DFT results

DFT-PBE run on TiSiO₄ (Cc, #9) finished: average nearest-neighbor distance at the 4-coordinate Ti site = 1.816 Å